First-principles data

- gaseous Fe(acac)2⁺, sextet, cation of: bis(acetylacetonato)iron: ωB97X-D3(BJ) Fe–O interatomic distance (central atom to ligand) 1.873 Å, smallest oxygen–iron–oxygen angle 95 °, maximum O-Fe-O angle 117 °
- gaseous Fe(hfac)3, hfac: hexafluoroacetylacetonato: PBE0-D3(BJ) (remark: a ground state's spin is unsure) central-atom-to-ligand Fe-O distance 2.014 Å, IAO atomic charge at the Fe centre 1.85 e, atoms-in-molecules (AIM) charge of the central Fe atom 2.00 e
- gaseous Fe(thd)2, thd: 2,2,6,6-tetramethyl-3,5-heptanedionato: PBE0-D3(BJ) central-atom-to-ligand Fe-O distance 1.946 Å, IAO atomic charge at the Fe centre 1.40 e, atoms-in-molecules (AIM) charge of the central Fe atom 1.51 e